When CHfN3Zr3 [Amm2] (-2.4% uniaxial strain along [001]) is calculated with DFT (PBEsol), the DOS near EF (about ±0.2 eV) is 0.259 states/eV per atom, the strain energy Es is 13.04 meV per atom and the uniaxial stress (tension positive) is -15.16 GPa.
When the lanthanum scandium aluminum oxide La2ScAlO6 [P-6m2] is calculated with DFT (PBEsol), the formation energy is -3.37 eV/atom.